Calculated properties

HSE06 hybrid DFT gives a vacancy on the O sublattice (V_{O}) in periclase (magnesium oxide) (spin-1/2 center with net charge +1 and approximately cubic (O_h) symmetry) a total spin population on the Mg atoms of 0.76 electrons and a total spin population on the O atoms of 0.24 electrons.